With r2SCAN, we obtain for Hf2V3Cr (R-3m) a resistivity times mean free path along worst axis of 12.4 ×10⁻¹⁶ Ω m² and a spin polarisation of current of -6 %. Calculations on MgGaAl6 (Amm2) with r2SCAN yield a resistivity times mean free path along worst axis of 7.42 ×10⁻¹⁶ Ω m².